1. Li2(N3)Cl in Pmc21: DFT-PBE net magnetic moment μ 0.00 μB per atom
2. KNiMnS2 in P4/nmm: DFT-r2SCAN (remark: the magnetic order is undecided) net magnetic moment μ 0.26 μB per atom
3. Li2MoBr6 in R-3: r²SCAN+U+rVV10 net magnetic moment μ 0.22 μB per atom
4. FeO2 in Fddd: r²SCAN+U net magnetic moment μ 0.00 μB per atom